DFT results

Formula  Space group  Case  Theory  Remark  Result  expt.
iridium (Ir)  Fm$\bar{3}$m, No. 225  (243) slab, unreconstructed, vicinal to (111)  LDA on rescaled PBEsol geometries  not checked against measurements  vacuum work function 5.53 eV  Ir (fcc, Fm-3m): work function = 5.3 eV (polycrystal)
breakdown of H$_2$ already adsorbed on mixed aluminum/iridium-terminated IrAl(110) into 2 adsorbed hydrogen atoms  -  -  harmonic transition-state theory on optB88-vdW//rev-vdW-DF2  the same calculation in rev-vdW-DF2 missed its lab check on barriers; it probably has a faster way to split; the saddle is mainly another motion than the bond's breaking  200 °C forward rate constant, log10(k/s⁻¹) 10.0; 300 °C forward rate constant, log10(k/s⁻¹) 10.2; 400 °C forward rate constant, log10(k/s⁻¹) 10.3; log10(k$_{rev}$/s⁻¹) at 300 °C, per site at unit coverages 2.7; base-10 logarithm of the reactive sticking coefficient at 300 °C -1.3  -
gas-phase reaction RuOF4 → RuOF3 + F  -  -  a collision-limit estimate on CCSD(T)//PBE0-D3(BJ) with Lindemann falloff  not checked against measurements  log10 of the upper limit to the rate constant in s⁻¹ at 300 °C in 100 Pa of N$_2$ -9.0  -
amorphous In-Ga-Zn-O (In:Ga:Zn = 1:1:2)  -  O atom (bonded to 4 Zn; 3.48 Å from the defect) at an O vacancy (charge +2; the missing O was bonded to 1 Ga and 2 Zn; nearest metals Zn at 1.9 Å, Zn at 2.1 Å, Ga at 2.6 Å, Ga at 3.1 Å and Zn at 3.2 Å)  r²SCAN  not checked against measurements; a learned potential made the glass; without the cell's charged background, about 0.2 eV higher per unit of positive charge; with the core hole its sign may differ  initial-state oxygen 1s core-electron binding energy minus its mean value in the film without defects 0.51 eV; initial-state O 1s core-level shift (CLS) from the same atom's binding energy in the pristine structure 0.36 eV  -
amorphous Ga-Zn oxide (Ga:Zn = 2:1)  -  O atom (neighbours Ga at 1.86 Å (which has 4 O), Ga at 1.88 Å (4 O), Ga at 2.01 Å (4 O); 2.49 Å from the defect) at an O vacancy (charge +1; the missing O was bonded to 3 Ga; nearest metals Ga at 1.8 Å, Ga at 1.9 Å, Ga at 2.7 Å, Ga at 3.4 Å and Zn at 3.4 Å)  r²SCAN  not checked against measurements; a learned potential made the glass; this form is never the stable one in HSE06  ¹⁷O isotropic hyperfine coupling constant -66.9 MHz; ¹⁷O hyperfine principal value (smallest in magnitude) -60.6 MHz; ¹⁷O hyperfine principal value (intermediate in magnitude) -60.7 MHz; ¹⁷O hyperfine principal value (largest in magnitude) -79.3 MHz  -
clean (0001) facet of Ru  -  reaction CoCp2 → C10H9Co* + H* (by C-H scission; CoCp2 = bis(cyclopentadienyl)cobalt), 1.01 nm² cell  RPBE//r2SCAN+rVV10  r2SCAN+rVV10 missed its lab check on barriers  activation energy from the adsorbed state 0.24 eV; TS energy relative to separated reactants 0.27 eV  -
magnesium- and silicon-codoped wurtzite Al$_{0.67}$Sc$_{0.33}$N, with 4.17% and 4.17% of cation sites occupied, respectively  -  stress-free, one quasi-random Al28Sc16Si2Mg2N48 cell  r²SCAN  -  ε$_{11}$^S (static, ⊥ c) 9.53; κ$_{33}$ (static, fixed strain) 12.83  -
Ni(iPr-dad)2 adsorbed on Si-terminated NiSi2(111)  -  iPr-dad: 1,4-diisopropyl-1,4-diazabutadiene  RPBE//rev-vdW-DF2  the same calculation in rev-vdW-DF2 missed its lab check  adsorption energy (negative values indicate binding) 0.45 eV; ΔE$_f$ [Ni(s), CH$_4$(g), NH$_3$(g), H$_2$(g) reference] 19.95 eV  -
Mg$_2$Hg  Pnma, No. 62  r2SCAN structure, axes b < a < c  PBEsol + Boltzmann transport with a constant mean free path  not checked against measurements  three-axis-averaged transverse orbital Δρ/ρ(0) at Bℓ = 100 T nm (ℓ the mean free path) 5.1 %; three-axis-averaged transverse orbital Δρ/ρ(0) at Bℓ = 1000 T nm (ℓ the mean free path) 89 %; orbital Δρ/ρ (B ∥ I, three-axis average, Bℓ = 100 T nm) 2.9 %; orbital Δρ/ρ (B ∥ I, three-axis average, Bℓ = 1000 T nm) 41 %  -
unpassivated Cu(111) surface  -  reaction MoO2Cl2 → MoO2Cl* + Cl* (dissociative adsorption), 0.88 nm² cell  r2SCAN+rVV10  the saddle covers only a later part of the step  TS bond length of the Mo–Cl bond that is cleaved 3.16 Å; lower bound on the imaginary mode frequency at the first-order saddle point 89 cm-1  -
Ti:ZrO$_2$ in the antipolar Pbca phase, 6.25 cation% Ti  -  clamped to the polar phase's (001) plane at -2% biaxial strain, in its own lowest orientation, one quasi-random Zr30Ti2O64 cell  r2SCAN+rVV10  not checked against measurements  shortest lattice parameter of the pseudocubic cell 4.940 Å; intermediate-length cell edge in the pseudocubic setting 5.159 Å; longest pseudocubic lattice parameter 5.243 Å  -
an O vacancy in amorphous InGaZnO4 of low density (4.75 g/cm³)  -  168-atom sample no. 1  DD-PBE0 + transition-state theory with r2SCAN prefactors  a learned potential made the glass; not checked against measurements  activation energy of the defect's diffusivity at charge +2, 100 to 400 °C 1.59 eV; log10 of the diffusion prefactor in cm²/s (charge +2, 100 to 400 °C) -1.6  -
amorphous HfO$_2$ bearing 6.7 OH groups per square nanometer  -  surface Hf atom (bonded to 6 O and H; 3.3 Å below the adsorbate-free surface's top heavy atom) beside intact adsorbed SiH3(NiPr2), coverage 0.84 per nm²  r2SCAN ΔSCF on r2SCAN+rVV10 geometries  its lab check passed, but had no case like this; one small patch, and a learned potential made the glass; its calibration, in a metal, may not carry over; less sure for a transition metal in a compound  Hf 4f7/2 core ionization energy (relative to the vacuum level of the surface with no adsorbate, calibrated using one experimental peak) 20.73 eV  -
clean (110) facet of Mo  -  reaction MoO2Cl2 → MoO2Cl2* (between the inhibitors) at a full inhibitor layer of butanal (bound by butanal → C4H7O* + ½ H2; 5.9 per nm²), 1.54 nm² cell  optB88-vdW//r2SCAN+rVV10  not checked against measurements; other bonds change too  adsorbed-product state energy with respect to the isolated reactants -1.24 eV  -
α-cristobalite SiO2(101) with 4.9 single silanols per nm²  -  reaction O-HfCl3* + H2O2 → O-HfCl2(OOH)* + HCl (co-reactant's ligand exchange; following O-H* + HfCl4 → O-HfCl3* + HCl; the grafted Hf is bonded to one O and one OH of the surface), 1.63 nm² cell  r2SCAN+rVV10  not checked against measurements  adsorption energy before reaction, E(adsorbed) − E(separated) -1.03 eV; overall reaction energy, from separated reactants to separated products -0.01 eV; energy of the separated products relative to the separated reactants, at the best site found -0.08 eV; reaction energy from separated reactants to adsorbed products, before desorption -0.19 eV; desorption energy of the gaseous product 0.17 eV  -
Be–K pair (neutral atoms, isolated)  -  lowest electronic state found, positive if the K end is positive  scalar-relativistic r2SCAN  -  dipole moment at R = 0.7 Å 0.26 D; dipole moment at R = 0.8 Å 4.41 D; dipole moment at R = 0.9 Å 4.82 D; dipole moment at R = 1 Å 5.27 D; dipole moment at R = 1.1 Å 4.42 D; dipole moment at R = 1.2 Å 5.03 D  -